Computed values

Q: What does DFT (r2SCAN) give for amorphous W₀.₈Cu₀.₂ (remark: a learned potential made the glass)?
A: The density is 17.13 g/cm³, the mean coordination is 12.6, the mean bond length is 2.815 Å and the formation energy is 0.446 eV/atom.

Q: What does r²SCAN with HSE06's shift give for amorphous In64Ga36 oxide (remark: a learned potential made the glass)?
A: The refractive index at 633 nm is 2.064.